Crystal & Symmetry & System & Theory & Cell volume per atom [Å^3/atom] \\
\hline
VRuO4 & Cmmm & -1.2% uniaxial strain along [001] & vdW-DF-cx & 10.0 \\